SiN2 in Pa-3, under uniaxial strain of +0.5% in the [110] direction
functional: MACE-MPA-0+D3(BJ) (machine-learned potential)
E_strain: 0.328 meV atom⁻¹
σ (uniaxial, tension positive): 2.860 GPa

WO3 in P-421m, -0.75% biaxial strain in the (001) plane
functional: GGA-PBEsol
remark: doubtful: the cell's symmetry or starting geometry may have kept it from a lower structure
E_strain: 4.696 meV atom⁻¹
average in-plane stress (tensile positive): 0.157 GPa

Be3CdS3Se in Pmm2, under uniaxial strain of +1.5% in the [100] direction
functional: r2SCAN meta-GGA
E_strain: 1.468 meV atom⁻¹
σ (uniaxial, tension positive): 1.774 GPa

cubic BAs in F-43m, +2% biaxial strain in the (110) plane, other dimensions held
functional: PET-OMat-S (machine-learned potential)
E_strain: 11.54 meV atom⁻¹
average in-plane stress (tensile positive): 6.284 GPa

ZrYF6 in Fm-3m, under uniaxial strain of +1% in the [110] direction
functional: PET-OMAD-S (machine-learned potential)
E_strain: 0.146 meV atom⁻¹
σ (uniaxial, tension positive): 0.208 GPa

Cd3Mg2Se3Te2 in R3m, under uniaxial strain of -3.6% in the [0001] direction
functional: SevenNet-0 (machine-learned potential)
E_strain: 6.000 meV atom⁻¹
σ (uniaxial, tension positive): -1.678 GPa

GaIn4P2Sb3 in R3m, (0001) in-plane biaxial strain of -2%
functional: TM
E_strain: 8.014 meV atom⁻¹
average in-plane stress (tensile positive): -2.168 GPa

Sn2LiI5 in C2, under uniaxial strain of +1% in the [100] direction
functional: AM05
E_strain: 0.137 meV atom⁻¹
σ (uniaxial, tension positive): 0.117 GPa

AuScGe in F-43m, under uniaxial strain of +0.8% in the [111] direction
functional: GGA-PBEsol
E_strain: 0.566 meV atom⁻¹
σ (uniaxial, tension positive): 1.217 GPa

ZnBeS2 in P3m1, under uniaxial strain of -1% in the [1-100] direction
functional: WC
E_strain: 0.688 meV atom⁻¹
σ (uniaxial, tension positive): -1.155 GPa

BiCa in P63/mmc, (0001) plane strained biaxially by +1.6%, remaining dimensions unchanged
functional: r2SCAN meta-GGA
remark: doubtful
E_strain: 4.816 meV atom⁻¹

GaZn2PN4 in I-4, (001) in-plane biaxial strain of +2%
functional: r2SCAN+D4
E_strain: 6.495 meV atom⁻¹
average in-plane stress (tensile positive): 4.846 GPa